Simulation summary

We ran HSE06 on r2SCAN geometries on an O atom (bonded to 1 In and 2 Ga; 3.95 Å from the defect) at interstitial H (charge +1; as a hydroxyl; nearest metals Ga at 2.3 Å, Ga at 2.5 Å, Ga at 2.6 Å, Ga at 3.0 Å and Ga at 3.2 Å) in amorphous indium gallium oxide with an atomic In:Ga ratio of 1:5 (remark: such values missed their lab check; a learned potential made the glass) and found that its quadrupole coupling C_Q of ¹⁷O is 4.78 MHz. When an O atom (bonded to 2 Ga and 1 Zn; to 2 Ga and 2 Zn without the defect; 2.75 Å from the defect) at an O vacancy holding two H (charge +2; as one H on metal and a hydroxyl; the missing O was bonded to 1 In, 1 Ga and 2 Zn; nearest metals Zn at 1.9 Å, Zn at 2.0 Å, Ga at 2.2 Å, In at 2.4 Å and Ga at 3.5 Å) in a-In–Ga–Zn–O with cation ratio In:Ga:Zn = 1:4:1 is calculated with DFT-r2SCAN (remark: such values missed their lab check; a learned potential made the glass; the structure isn't a minimum in HSE06), the quadrupole coupling C_Q of ¹⁷O is 4.72 MHz and the field-gradient asymmetry η is 0.60.